Computed values

[r²SCAN+rVV10] Er2MgSe4 (Fd-3m): gravimetric heat capacity at constant volume (298 K) = 0.247 J/g·K
[hybrid DFT (HSE06)] NaKGeF6 (Pnma): electronic contribution to the dielectric constant = 1.86, index of refraction = 1.36, n_max − n_min = 0.009, below-gap reflectance = 0.024, αel = 6.80 Å³ per formula unit